* CdHgZn2TeSe3 [Cm]: GGA-PBEsol polycrystalline transverse sound velocity 1.747 km/s, Debye temperature from elastic constants 195.4 K
* LiTiNO [Pmmn]: GGA-PBEsol polycrystalline transverse sound velocity 5.334 km/s, Debye temperature from elastic constants 844.6 K
* monoclinic Ag2CdSnSe2S2 [Pm, #6]: GGA-PBEsol polycrystalline transverse sound velocity 1.456 km/s, Debye temperature from elastic constants 166.7 K
* monoclinic La3LuN2Se2F2 [Cm, #8]: PET-MAD-S 1.6 (machine-learned potential) polycrystalline transverse sound velocity 2.269 km/s, Debye temperature from elastic constants 271.8 K
* LuYTa2O8 [P2]: HSE06 hybrid DFT polycrystalline transverse sound velocity 2.820 km/s, Debye temperature from elastic constants 406.2 K
* orthorhombic ZnSnPAs [I2_12_12_1, #24]: GGA-PBEsol polycrystalline transverse sound velocity 2.670 km/s, Debye temperature from elastic constants 308.4 K
* orthorhombic ordered LaCu2Zn0.5Hg1.5 [C222, #21]: PET-OMat-S (machine-learned potential) polycrystalline transverse sound velocity 1.309 km/s, Debye temperature from elastic constants 160.2 K
* BaSrZnAs2 [Cmc21]: GGA-PBEsol polycrystalline transverse sound velocity 2.229 km/s, Debye temperature from elastic constants 243.2 K
* cubic Ti6AgAu [Pm-3, #200]: PET-MAD-S 1.6 (machine-learned potential) polycrystalline transverse sound velocity 2.979 km/s, Debye temperature from elastic constants 386.8 K
* YScV2O8 [I-4]: GGA-PBEsol polycrystalline transverse sound velocity 3.475 km/s, Debye temperature from elastic constants 523.1 K
* tetragonal GaAl2As2Sb [I-4m2, #119]: GGA-PBEsol polycrystalline transverse sound velocity 2.847 km/s, Debye temperature from elastic constants 322.9 K
* monoclinic Cd6TeS4Se [Cm, #8]: SevenNet-0 (machine-learned potential) polycrystalline transverse sound velocity 1.603 km/s, Debye temperature from elastic constants 176.7 K
* Ba6Sr2MgCa3 [Imm2]: GGA-PBEsol polycrystalline transverse sound velocity 1.345 km/s, Debye temperature from elastic constants 122.7 K
* monoclinic distrontium diphosphate (Sr2P2O7) [C2/m, #12]: GGA-PBEsol polycrystalline transverse sound velocity 2.665 km/s, Debye temperature from elastic constants 364.9 K
* MgZn2Se3 [Cmc21]: GGA-PBEsol polycrystalline transverse sound velocity 2.180 km/s, Debye temperature from elastic constants 253.8 K
* orthorhombic ordered Ta0.5Nb0.5N [Fmmm, #69]: GGA-PBEsol polycrystalline transverse sound velocity 2.738 km/s, Debye temperature from elastic constants 396.3 K
* Na2CuBi [Cmcm]: r2SCAN meta-GGA polycrystalline transverse sound velocity 1.663 km/s, Debye temperature from elastic constants 186.9 K
* tetragonal La2TaVO8 [I-4m2, #119]: GGA-PBEsol polycrystalline transverse sound velocity 2.458 km/s, Debye temperature from elastic constants 329.7 K
* monoclinic BiSbIn2S6 [Pm, #6]: GGA-PBEsol polycrystalline transverse sound velocity 1.655 km/s, Debye temperature from elastic constants 188.4 K
* orthorhombic KRb3BrCl3F4 [Amm2, #38]: SevenNet-l3i5 (machine-learned potential) polycrystalline transverse sound velocity 1.440 km/s, Debye temperature from elastic constants 161.3 K
* hexagonal Y3TiB8 [P6/mmm, #191]: GGA-PBEsol polycrystalline transverse sound velocity 5.824 km/s, Debye temperature from elastic constants 856.6 K
* orthorhombic ScIn2N3 [Imm2, #44]: GGA-PBEsol polycrystalline transverse sound velocity 2.805 km/s, Debye temperature from elastic constants 380.6 K
* MgPb2SnSeS3 [Pm]: MACE-MPA-0 (machine-learned potential) polycrystalline transverse sound velocity 1.750 km/s, Debye temperature from elastic constants 197.8 K
* tetragonal ordered BaAl1.5Ga0.5Te4 [P-42m, #111]: HISS polycrystalline transverse sound velocity 1.733 km/s, Debye temperature from elastic constants 174.4 K
* triclinic AuInTeSe [P1, #1]: PET-OMAD-S (machine-learned potential) polycrystalline transverse sound velocity 1.204 km/s, Debye temperature from elastic constants 132.6 K
* Gd3Na2InS6 [C2/m]: r2SCAN meta-GGA polycrystalline transverse sound velocity 2.385 km/s, Debye temperature from elastic constants 271.4 K
* monoclinic AgSr2LaSe4 [P2/m, #10]: HISS polycrystalline transverse sound velocity 2.125 km/s, Debye temperature from elastic constants 230.4 K
* MgCdSi2Sb3P [P1]: PET-OMat-S (machine-learned potential) polycrystalline transverse sound velocity 2.304 km/s, Debye temperature from elastic constants 251.3 K
* monoclinic ordered Mg0.5Hg0.5SnAsP [C2, #5]: MACE-MPA-0 (machine-learned potential) polycrystalline transverse sound velocity 1.719 km/s, Debye temperature from elastic constants 192.2 K
* orthorhombic Sr2CdSi [Amm2, #38]: HSE06 hybrid DFT polycrystalline transverse sound velocity 2.283 km/s, Debye temperature from elastic constants 236.6 K
* orthorhombic ordered ScHf0.5Zr0.5Ti2Sb2 [Amm2, #38]: PET-OMat-S (machine-learned potential) polycrystalline transverse sound velocity 2.659 km/s, Debye temperature from elastic constants 321.6 K
* orthorhombic RbO [Immm, #71]: GGA-PBEsol polycrystalline transverse sound velocity 1.688 km/s, Debye temperature from elastic constants 202.1 K